DFT results

formula; space group; case; method; result
Ti5Co; Cmcm; (130) surface, no spin; r2SCAN; γ_surf 2.10 J m-2
eulytite (bismuth orthosilicate); -; -; an optimally tuned hybrid (PBE-based, with a spin-orbit correction); calculated difference between the minimum direct gap and the fundamental gap with the optimally tuned hybrid functional 0.07 eV
tetragonal TiTaO₄; I4₁md, No. 109; start: HSE06; DFT (HSE06); HSE06 starting-point band gap for G0W0 2.07 eV
GdV2O4; Pnma; -; HSE06; average volume per atom 11.0 Å3/atom